Simulation summary

Task: estimate the r2SCAN meta-GGA result for NiCu₂Sn₃ intermetallic (space group R3̄c, #167).
Answer: magnetic moment per atom 0.00 Bohr magnetons per atom

Task: estimate the r2SCAN meta-GGA result for Ta₂YLa₂LiO₈F₄ (space group P2/c, #13).
Answer: shear modulus of elasticity 42 GPa and modulus of elasticity 112 GPa

Q: What does r2SCAN+U give for V₃CeCa₃NaO₁₃ (space group P1̄, #2)?
A: The formation energy from the elements is -2.98 eV atom⁻¹.

Q: What does r2SCAN meta-GGA give for the rubidium titanium niobium oxide Rb₂Ti₂Nb₅O₁₀ (space group I4/mmm, #139)?
A: The ρ is 5.53 g/cm^3, the E_hull (compound itself excluded from the hull) is 65 meV/atom, the cohesive energy per atom is 6.24 eV atom⁻¹ and the electronic density of states at the Fermi level N(E_F) is 0.17 per eV per atom.